formula & case & theory & remark & result \\
\hline
(CH3)3CN adlayer on the Mo/Si-terminated (110) surface of tetragonal MoSi2 & 1.61 nm² surface supercell & rev-vdW-DF2 & not checked against measurements; a forced packing, past saturation & mean formation energy per adsorbate (3.7 per nm², against CH4(g), NH3(g) and H2(g)) 2.23 eV \\
layer of C adatoms on C54-TiSi2(131) with Si/Ti termination (lattice constants a < b < c) & 1.11 nm² surface supercell & r2SCAN+rVV10//rev-vdW-DF2 & not checked against measurements; the surface itself rearranges; may be far too high, as forms that rebuild the surface were set aside & mean formation energy per adsorbate (10.0 per nm², against CH4(g) and H2(g)) 2.07 eV \\
SiH3* on Mo(110) & 1.12 nm² surface supercell & optB88-vdW//rev-vdW-DF2 & - & mean formation energy per adsorbate (0.9 per nm², against SiH4(g) and H2(g)) -1.96 eV; mean formation energy per adsorbate (1.8 per nm², against SiH4(g) and H2(g)) -2.05 eV; mean formation energy per adsorbate (2.7 per nm², against SiH4(g) and H2(g)) -2.01 eV \\